[HSE06-D3(BJ)//r2SCAN+rVV10] geminal-silanol-terminated α-quartz SiO₂(0001) (9.7 OH nm⁻²), etch step (*O)Si(OH)3 + H2O(g) + H2O(g) → *OH + H2O(g) + Si(OH)4(g) (H2O breaking the last Si-O back bond, with a second H2O as the proton's relay; once the site has reacted with 1 H2O), A_cell = 1.44 nm²: computed pre-reaction bandgap of the thin slab with surface states = 7.48 eV, highest occupied level of the slab relative to the vacuum level before reaction = -8.87 eV, vacuum-aligned LUMO level of the starting slab = -1.38 eV, computed E_gap (thin slab, incl. surface states, TS) = 7.21 eV, computed thin-slab band gap including surface states after the reaction step and removal of any gaseous product = 7.25 eV, E_HOMO − E_vac of the slab (after the step, any gaseous product desorbed) = -8.97 eV
[HSE06-D3(BJ)//r2SCAN+rVV10] otherwise H-passivated Si(001)-(2 × 1) surface, reaction B(CH3)3(g) → B(CH3)2* + CH3* (dissociative adsorption) at the two atoms of one dimer (bare Si and bare Si), A_cell = 2.36 nm² (remark: its k-points omit Γ, so the gap may be too wide): computed pre-reaction bandgap of the thin slab with surface states included = 1.55 eV, highest occupied level of the slab relative to the vacuum level before the reaction = -5.34 eV, E_LUMO − E_vac of the slab before reaction = -3.79 eV, computed energy gap of the thin slab including surface states at the reaction's saddle point = 2.23 eV, computed thin-slab Eg including surface states in the adsorbed-product state = 2.40 eV
[HSE06-D3(BJ)//r2SCAN+rVV10] amorphous Si₃N₄ slab bearing 4.3 NH₂ and 4.3 NH per square nanometer of surface, etch step (*N)3SiF + HF(g) → (*N)2SiF2 + *NH (HF breaking the Si-N back bond, with a neighbouring group of the surface as the proton's relay), Si site, starting coordination 1 F (1.61 Å) + 3 N (1.74, 1.74, 1.75 Å), rupture of the 1.74 Å bond, lateral cell area 1.16 nm² (remark: its edge-sharing tetrahedra may be unusually reactive; one patch of a glass that a learned potential made; one site of one small amorphous model; the surface is metastable, as it has a lower form): computed Eg of the thin slab with adsorbed products, surface states included = 4.71 eV